Computed values

crystal & symmetry & system & functional & remark & ⁹³Nb Fermi contact hyperfine coupling a$_{iso}$ [MHz] \\
\hline
monoclinic HfO2 & P21/c & Nb on Hf's site next to a vacancy of O, charge -2, spin 1/2, on the O site with 4 Hf at a mean 2.20 Å, about C1 symmetry, nucleus: Nb with 6 O at 2.08 to 2.36 Å, part of the defect and with the most spin & r2SCAN on HSE06 geometries & transition-metal guests' couplings missed their lab check; much of the isotropic part may be the PAW potential's error; the PAW potential put a test molecule's isotropic part far off; the orbital term is left out, and may be large; in a test radical the isotropic part was over 25% off the all-electron value & -171 \\